DFT results

| formula | symmetry | method | remark | result |
|---|---|---|---|---|
| Ni2ZnSi2 | P-3m1, trigonal | DFT-r2SCAN | - | first-neighbor distance r(Ni–Si) 2.24 angstrom; first-neighbor distance r(Ni–Zn) 2.41 angstrom |
| GaSb2O6 | P42/mnm, tetragonal | DFT-r2SCAN | - | 4s-projected local density of states at the Fermi level per eV per gallium atom 0.022; 4p-projected local density of states at the Fermi level per eV per gallium atom 0.032; 5s-projected local density of states at the Fermi level per eV per antimony atom 0.31; 5p-projected local density of states at the Fermi level per eV per antimony atom 0.025; 2p-projected local density of states at the Fermi level per eV per oxygen atom 0.11 |
| KNaAgPS4 | I-4, tetragonal | DFT-r2SCAN | - | S 3p-band center vs. VBM (occupied states) -2.79 eV |
| PbGdF5 | C2/c | DFT-r2SCAN | - | magnetisation μ_0M 0.81 T |
| Cu2ZnF8 | P21/c, monoclinic | DFT-r2SCAN | - | 46 component of the elastic stiffness tensor in Voigt notation 3.2 GPa |
| Mn3TiS6 | R3 | DFT-r2SCAN | - | 3d-projected local density of states at the Fermi level per eV per manganese atom 0.21; 3d-projected local density of states at the Fermi level per eV per titanium atom 0.35; 3p-projected local density of states at the Fermi level per eV per sulfur atom 0.23 |
| Sr2Pd3 | Immm, orthorhombic | DFT-r2SCAN | - | cell volume per atom 23 Å³/atom |
| C12H16N4O6S | P21 | r2SCAN+rVV10 shifted to the HSE06 gap | - | index of refraction at 589 nm along a principal axis tilted 43° from a 1.57; refractive index n along [010] at λ = 589 nm 1.86; RI at 589 nm (30° from the c axis) 1.90 |
| LaZnAl3 | I-4m2, tetragonal | DFT-r2SCAN | - | mean imaginary part of the interband dielectric function from 800 to 2500 nm 40 |
| KBaB5O9 | P21/c, monoclinic | DFT-r2SCAN | - | Ba quadrupolar coupling constant C_Q (absolute value) 69.0 MHz; highest Ba NQR frequency 38.4 MHz |
| Sr2Rh3AgSn4 | P-4m2, tetragonal | DFT-r2SCAN | - | density of states at the Fermi energy 0.57 per eV per atom |
| Ba4NpZr3O12 | Im-3m, cubic | r2SCAN+U | - | Ba-site V_zz 3.66 ×10²¹ V/m²; EFG asymmetry parameter η at the Ba site 0.00; Ba quadrupolar coupling constant C_Q (absolute value) 20.9 MHz; highest Ba NQR frequency 10.4 MHz; Zr-site V_zz -5.45 ×10²¹ V/m²; EFG asymmetry parameter η at the Zr site 0.00 |
| CsLaO2 | R-3m | DFT-r2SCAN | - | formation energy per atom -2.8 eV atom⁻¹ |
| Nb2AuAl | I4/mmm, tetragonal | DFT-r2SCAN | metallic, and in good metals electrons carry most of the heat | bulk modulus divided by modulus of rigidity 3.96; speed of sound (longitudinal) 4.80 km s⁻¹; shear-wave speed c_s 2.08 km s⁻¹; average sound speed v_avg 2.35 km s⁻¹; T_Debye 274 K; glass limit of κ_lat 0.76 W/m-K |
| Sc3Cu4Ge2Si2 | Immm, orthorhombic | DFT-r2SCAN | - | bulk elastic modulus 124 GPa |
| CrN2Se2 | C2/m | r2SCAN+rVV10 | - | 3d-projected local density of states at the Fermi level per eV per chromium atom 0.14; 2p-projected local density of states at the Fermi level per eV per nitrogen atom 0.00; 4p-projected local density of states at the Fermi level per eV per selenium atom 0.13 |